Calculated properties

crystal, system, method, remark, result
solid W(C12H10N3)2(NtBu)2 (C12H10N3 has SMILES c1ccc(N=N[N-]c2ccccc2)cc1), P-1 molecular crystal with 2 formula units in the primitive unit cell, r²SCAN+rVV10//rev-vdW-DF2, the same calculation in rev-vdW-DF2 missed its lab check on differences between like compounds, static sublimation energy (no vibrations) 188.8 kJ/mol; sublimation enthalpy at 298 K (estimated as the static energy minus 2RT) 183.8 kJ/mol
sublimation Hf2(C6H15NSi)2(NMe2)4(s) → Hf2(C6H15NSi)2(NMe2)4(g) (C6H15NSi has SMILES CC(C)(C)[Si](C)(C)[N-2]), P21/c molecular crystal with 2 formula units in the primitive unit cell, r²SCAN-D4//rev-vdW-DF2, the same calculation in rev-vdW-DF2 missed its lab check on differences between like compounds, static sublimation energy (no vibrations) 136.5 kJ/mol; sublimation enthalpy at 298 K (estimated as the static energy minus 2RT) 131.5 kJ/mol; D4 dispersion part of the static sublimation energy 97.1 kJ/mol
sublimation Zr2(dmap)2(OiPr)6(s) → Zr2(dmap)2(OiPr)6(g), "molecular solid with P-1 symmetry, 2-formula-unit primitive cell, idealized ordered version of a disordered crystal", rev-vdW-DF2, this method missed its lab check on differences between like compounds; this functional's sublimation energies depend on the pseudopotentials, static sublimation energy (no vibrations) 163.5 kJ/mol; sublimation enthalpy at 298 K (estimated as the static energy minus 2RT) 158.6 kJ/mol; energy to separate the crystal into unrelaxed molecules 169.9 kJ/mol; energy change of a free molecule on relaxing from its shape in the crystal -6.4 kJ/mol
"solid Al(C9H19N)(C3HF6O)3 (C9H19N has SMILES CC1(C)CCCC(C)(C)N1, C3HF6O has SMILES [O-]C(C(F)(F)F)C(F)(F)F)", "molecular solid in P21/c, primitive cell of 4 formula units, assumed to pack like the corresponding indium compound", rev-vdW-DF2, this method missed its lab check on differences between like compounds; this functional's sublimation energies depend on the pseudopotentials, static sublimation energy (no vibrations) 133.4 kJ/mol; sublimation enthalpy at 298 K (estimated as the static energy minus 2RT) 128.4 kJ/mol; energy to separate the crystal into unrelaxed molecules 137.8 kJ/mol; energy change of a free molecule on relaxing from its shape in the crystal -4.4 kJ/mol
"solid palladium 2,4-pentanedionate (Pd(C5H7O2)2)", P21/c molecular crystal with 2 formula units in the primitive unit cell, r²SCAN+rVV10//rev-vdW-DF2, the same calculation in rev-vdW-DF2 missed its lab check on differences between like compounds, static sublimation energy (no vibrations) 140.0 kJ/mol; sublimation enthalpy at 298 K 133.9 kJ/mol
sublimation In2(C5H9O2)2(Et)4(s) → In2(C5H9O2)2(Et)4(g) (C5H9O2 has SMILES [O-]CC1CCCO1), "molecular solid in P21/c, primitive cell of 4 formula units, assumed to pack like the corresponding aluminum compound", rev-vdW-DF2, this method missed its lab check on differences between like compounds; this functional's sublimation energies depend on the pseudopotentials, static sublimation energy (no vibrations) 129.5 kJ/mol; sublimation enthalpy at 298 K (estimated as the static energy minus 2RT) 124.6 kJ/mol; energy to separate the crystal into unrelaxed molecules 144.2 kJ/mol; energy change of a free molecule on relaxing from its shape in the crystal -14.7 kJ/mol
sublimation 1/2 Zn2(S2CNEt2)2(Et)2(s) → ZnC7H15NS2(g), P21/c molecular crystal with 2 formula units in the primitive unit cell, r²SCAN-D4//rev-vdW-DF2, the same calculation in rev-vdW-DF2 missed its lab check on differences between like compounds, static sublimation energy (no vibrations) 119.5 kJ/mol; sublimation enthalpy at 298 K 116.0 kJ/mol
solid Ni(C14H23)2 (C14H23 has SMILES CC(C)c1cc(C(C)C)c(C(C)C)[cH-]1), "molecular solid crystallizing in P-1, primitive cell containing 1 formula unit", rev-vdW-DF2, this method missed its lab check on differences between like compounds; this functional's sublimation energies depend on the pseudopotentials, static sublimation energy (no vibrations) 149.2 kJ/mol; sublimation enthalpy at 298 K 146.2 kJ/mol; energy to separate the crystal into unrelaxed molecules 160.1 kJ/mol; energy change of a free molecule on relaxing from its shape in the crystal -10.9 kJ/mol
sublimation Rh2(C5HF6N2)4(MeCN)2(s) → Rh2(C5HF6N2)4(MeCN)2(g) (C5HF6N2 has SMILES FC(F)(F)c1cc(C(F)(F)F)[n-]n1), "molecular solid crystallizing in P-1, primitive cell containing 1 formula unit", PBE0-D4//rev-vdW-DF2, the same calculation in rev-vdW-DF2 missed its lab check on differences between like compounds, static sublimation energy (no vibrations) 143.7 kJ/mol; sublimation enthalpy at 298 K (estimated as the static energy minus 2RT) 138.8 kJ/mol; D4 dispersion part of the static sublimation energy 159.6 kJ/mol
formation of NbCl5(g) from 1/2 Nb2Cl10(s), C2/m molecular crystal with 3 formula units in the primitive unit cell, r²SCAN-D4//rev-vdW-DF2, the same calculation in rev-vdW-DF2 missed its lab check on differences between like compounds, static sublimation energy (no vibrations) 71.4 kJ/mol; sublimation enthalpy at 298 K 66.6 kJ/mol
solid Al(iPr-guan)2Cl, "molecular crystal, space group P21/c, 4 formula units per primitive cell", r²SCAN-D4//rev-vdW-DF2, the same calculation in rev-vdW-DF2 missed its lab check on differences between like compounds, static sublimation energy (no vibrations) 129.2 kJ/mol; sublimation enthalpy at 298 K (estimated as the static energy minus 2RT) 124.2 kJ/mol; D4 dispersion part of the static sublimation energy 84.0 kJ/mol
Ti(C5H5)2Cl2 as a crystalline solid, "molecular solid in P-1, primitive cell of 4 formula units, assumed to pack like the corresponding zirconium compound", r²SCAN-D4//rev-vdW-DF2, the same calculation in rev-vdW-DF2 missed its lab check on differences between like compounds, static sublimation energy (no vibrations) 104.3 kJ/mol; sublimation enthalpy at 298 K 99.2 kJ/mol; D4 dispersion part of the static sublimation energy 51.6 kJ/mol
GeF4 as a crystalline solid, "molecular solid crystallizing in I-43m, primitive cell containing 1 formula unit", PBE0-D4//rev-vdW-DF2, the same calculation in rev-vdW-DF2 missed its lab check on differences between like compounds, static sublimation energy (no vibrations) 46.1 kJ/mol; sublimation enthalpy at 298 K 41.1 kJ/mol; D4 dispersion part of the static sublimation energy 32.2 kJ/mol
the sublimation CdI2(s) → CdI2(g), "layered structure, space group P-3m1, 1 formula unit per primitive cell", r²SCAN-D4//rev-vdW-DF2, the same calculation in rev-vdW-DF2 missed its lab check on differences between like compounds, static sublimation energy (no vibrations) 140.8 kJ/mol; sublimation enthalpy at 298 K 137.3 kJ/mol; D4 dispersion part of the static sublimation energy 32.8 kJ/mol
sublimation of Mo2Cl10, C2/m molecular crystal with 3 formula units in the primitive unit cell, r²SCAN-D4//rev-vdW-DF2, the same calculation in rev-vdW-DF2 missed its lab check on differences between like compounds; the crystal's electronic state is unsure, static sublimation energy (no vibrations) 110.7 kJ/mol; sublimation enthalpy at 298 K 105.8 kJ/mol; D4 dispersion part of the static sublimation energy 73.4 kJ/mol
sublimation Al2(OSiMe3)2Cl4(s) → Al2(OSiMe3)2Cl4(g), P21/c molecular crystal with 2 formula units in the primitive unit cell, r²SCAN-D4//rev-vdW-DF2, the same calculation in rev-vdW-DF2 missed its lab check on differences between like compounds, static sublimation energy (no vibrations) 98.0 kJ/mol; sublimation enthalpy at 298 K 93.3 kJ/mol; D4 dispersion part of the static sublimation energy 63.4 kJ/mol